Computed values

HISS gives a regular Si-Si bond with added 2 F near the interface of nitrided SiO2 on Si(001) (1.2 Å on the silicon side of interface no. 1) (remark: one site in one model; not checked against measurements) a passivation energy gain relative to 2 free F atoms (positive = bound), for charge 0 both with and without the added atoms of 9.47 eV, a binding energy (positive if bound) relative to 2 free F atoms (Fermi level at the VBM of Si) of 9.47 eV, a binding energy (positive if bound) relative to 2 free F atoms (Fermi level at mid-gap of Si) of 9.47 eV and a binding energy (positive if bound) relative to 2 free F atoms (Fermi level at the CBM of Si) of 9.47 eV.